First-principles data

DFT-r2SCAN predicts that manganese at an interstitial site (Mn_i) in Pb2ZrTiO6 (lead zirconium titanium oxide) [R3m, #160] (remark: this charge state isn't settled) has a Bader charge on Mn for defect charge state q = +7 of 1.65 e, a Bader charge on Mn for defect charge state q = +4 of 1.66 e, a Bader charge on Mn for defect charge state q = +3 of 1.59 e, a Bader charge on Mn for defect charge state q = +2 of 1.34 e, a Bader charge on Mn for defect charge state q = +1 of 1.18 e and a Bader charge on Mn for defect charge state q = 0 of 1.09 e.
r2SCAN+rVV10 predicts that a top Mn atom (originally bonded to 5 Cl) carrying 1 CH3COO (the surface has 1 Cl fewer) on MnCl2 (10-14) surface (1.58 nm² supercell) has a QTAIM charge of the Mn atom of 1.43 e, a Q_Bader(ligands, total) of -0.77 e, an outward relaxation of the Mn atom of -0.16 Å, a smallest bond length linking the manganese atom to the surface of 2.39 Å and a number of bonds anchoring the manganese atom to the surface that remain of 4.